Simulation summary

formula & symmetry & method & formation energy [eV/atom] \\
\hline
Rb2Zn2OSe2 & C2/m & r2SCAN meta-GGA & -1.29 \\